formula; space group; method; result
lanthanum gold silicide (LaAuSi3); No. 10; r2SCAN meta-GGA; "plasma frequency 2.66 eV; Fermi velocity vF (rms) 4.77 ×10⁵ m/s; bulk resistivity × electron mean free path 36.6 ×10⁻¹⁶ Ω m²; minimum plasma frequency 1.79 eV; ωp,max 3.26 eV; product of bulk resistivity and mean free path (ρ0λ) along the optimal axis 24.3 ×10⁻¹⁶ Ω m²"
BaMg3Al; P21/m; r2SCAN meta-GGA; DOS(EF) 0.54 per eV per atom
As3H2Mg3NaO12; No. 15; r2SCAN meta-GGA; volume per atom 11 Å^3/atom
strontium tantalum fluoride (SrTaF7); No. 11; GW (G0W0@r2SCAN); "calculated smallest direct band-gap energy Eg,dir 10.18 eV; QP renormalization factor Z_VBM 0.79; QP weight at the CBM 0.84; calculated band-gap energy (incl. SOC) 10.05 eV; calculated SOC-corrected minimum direct gap 10.15 eV"
cesium sodium thallium iodide (Cs2Na3TlI6); No. 12; r2SCAN+rVV10; "average Cs Bader charge 0.79 e; average Na Bader charge 0.87 e; average Tl Bader charge 0.60 e; average I Bader charge -0.80 e"
scandium copper antimonide (Sc5Cu2Sb); No. 140; r2SCAN meta-GGA; "reflectance (λ = 450 nm) 34 %; reflectance (λ = 550 nm) 43 %; reflectance (λ = 633 nm) 49 %; reflectance (λ = 650 nm) 50 %"
LaAuGa4; P21/m; r2SCAN meta-GGA; "elastic modulus c44 21.0 GPa; elastic modulus c55 21.6 GPa; elastic modulus c66 46.7 GPa; elastic modulus c15 0.4 GPa; elastic modulus c25 0.0 GPa; elastic modulus c35 0.0 GPa"
intermetallic Zr2Bi; No. 12; r2SCAN meta-GGA; "unscreened free-carrier plasma energy ħω_p 2.55 eV; minimum Drude plasma frequency over polarization directions 2.09 eV; lowest bulk plasmon energy 16.29 eV; solar absorptance of an opaque sample 47 %; T_lum (film thickness 10 nm) 20 %; width of the hyperbolic frequency range 0.00 eV"